PBEsol+D3(BJ) run on Rb₄ClBr₃ in Pm3̄m, under uniaxial strain of -2.4% in the [110] direction (remark: without LO-TO splitting) finished: ω_max(Γ) = 118 cm-1